Calculated properties

Q: What does r2SCAN+U give for CsCuVO4 [Pna21]?
A: The computed band gap is 1.9 eV.

Q: What does r2SCAN with the coupling to phonons give for Zr₆NbN₈ [Fm3̄m]?
A: The Sommerfeld coefficient γ in r2SCAN is 20.72 mJ/(mol K²).

Task: estimate the HSE06 result for AgScS₂ [P3̄m1].
Answer: computed least direct gap 2.27 eV

Task: estimate the r2SCAN result for KCa₃N₁₂ [P6/mmm].
Answer: root-mean-square Fermi velocity 2.13 10⁵ m/s

Task: estimate the AMSET without the carriers' screening of phonons (r2SCAN's bands fitted to HSE06's, with spin-orbit coupling) result for ordered GeTe₀.₇₅S₀.₂₅ [R3̄m] (temperature: 600, bands: hse06, carriers: electrons, doping: 19).
Answer: share of polar phonons in the pure crystal's scattering of electrons at 600 K 82 %, rate at which polar phonons scatter electrons in the pure crystal at 600 K 37.7 per ps, conductivity with 10¹⁹ electrons per cm³ at 600 K by AMSET 157 S/cm and Seebeck coefficient with 10¹⁹ electrons per cm³ at 600 K by AMSET -335 μV/K

Task: estimate the r2SCAN's bands fitted to HSE06's (with spin-orbit coupling) result for KGaSb₄ [Pnma] (temperature: 600, bands: hse06, carriers: electrons, doping: 19).
Answer: band gap of the bands used, in HSE06 with spin-orbit coupling 0.71 eV

Task: estimate the HSE06 with spin-orbit coupling where it matters, over all directions result for SrHgO2 [R-3m].
Answer: electron effective mass 0.78 m_e

Q: What does r2SCAN+D4 give for ScTe2 [P-3m1]?
A: The magnetic moment is 0.0 μB/atom.

Task: estimate the r2SCAN result for RbKTa2O6 [R3m].
Answer: magnetic moment 0.0 μB/atom

Q: What does r2SCAN+D4 give for Hg₉Al₂Ge₄F₂₄ [P3̄]?
A: The contrast of the reflectance between polarisations at 633 nm is 85 points.

Q: What does r2SCANh give for MgW6O12 [R-3]?
A: The volume is 12 Å³/atom.

Q: What does r2SCAN give for ZnIn₃S₄ [R3̄m]?
A: The volume is 27 Å³/atom.

Task: estimate the r2SCAN result for CrO2 [I4/m].
Answer: density 4.02 g/cm³, energy above competing phases 87 meV/atom, cohesive energy 5.15 eV/atom and states at Fermi level 0.31 per eV per atom
Experiment gives CrO2 (P42/mnm) a cohesive energy of 5.16 eV per atom. Experiment gives CrO2 (tetragonal, P42/mnm) a density of 4.89 g/cm³ (298 K).

Task: estimate the r2SCAN+rVV10 result for HfGe₄S₆ [R3c].
Answer: density 4.52 g/cm³, energy above competing phases 219 meV/atom and cohesive energy 4.25 eV/atom

Task: estimate the r2SCAN+rVV10 result for HgZrHSCl [P3m1].
Answer: shear modulus 18 GPa and Young's modulus 46 GPa

Q: What does r2SCAN give for Ba₃SiO [R3̄c]?
A: The volume is 31 Å³/atom.